r2SCAN+rVV10 run on In3As2Te [P-3m1, no. 164] finished: volume = 24.7 Å³ per atom
DFT-PBEsol run on Mg2InB2 [P-6m2, no. 187] finished: resistivity at 300 K of a square wire 8 nm wide = 16.0 μΩ cm